According to r2SCAN+D4, ZrVCl6 (zirconium vanadium chloride) in P-31m has a largest atomic magnetic moment of 2.31 Bohr magnetons, a spontaneous magnetization of 0.00 T and an E(lowest non-FM order) − E(FM) of -35 meV per magnetic atom.
According to DFT-r2SCAN, a (150)-oriented surface of LaPt2Si (lanthanum platinum silicide) in Cmcm has a specific surface energy of 1.16 J/m².